Simulation summary

Formula & Symmetry & Case & Method & Remark & Minimum Sn–Ge interatomic distance in charge state +4 [Å] & tin displacement from the lattice site in the +4 charge state [Å] & Minimum Sn–Ge interatomic distance in charge state 0 [Å] & tin displacement from the lattice site in the 0 charge state [Å] & Minimum Sn–Ge interatomic distance in charge state -2 [Å] & tin displacement from the lattice site in the -2 charge state [Å] \\
\hline
Ge4SeS3 & P-1 & Sn on Se's site, an ordered alloy & DD-RSH-CAM & this charge state isn't settled & 2.74 & 1.78 & 2.69 & 0.20 & 2.66 & 0.10 \\